First-principles data

Formula, System, Theory, Remark, "Diffuseness 1 - p of electron scattering (share of drift momentum lost, 0 if specular)", Added resistivity times thickness per surface of a thick film (averaged over current directions) [μΩ cm nm], Added resistivity times thickness per surface of a thick film (current along [1-210]) [μΩ cm nm], Added resistivity times thickness per surface of a thick film (current along [0001]) [μΩ cm nm], Diffuse-scattering cross-section per defect [Å²], "Rise in resistivity times thickness over the clean surface's, scaled to one defect per nm² [μΩ cm nm]"
ruthenium (10-10) surface (hcp) with one silicon adatom in each surface cell, "termination with the outermost layer 0.78 Å above the one beneath it, 92 Å² surface supercell", r2SCAN + Boltzmann transport, this method missed its lab check, 0.686, 4.64, 5.82, 3.45, 21.4, 1.45